Simulation summary

Crystal & Symmetry & Method & Sizes of spin moments (with spin-orbit coupling, Pu) [μB] \\
\hline
Tl3La2PuS6 & No. 12 & r²SCAN+rVV10 & 4.53 \\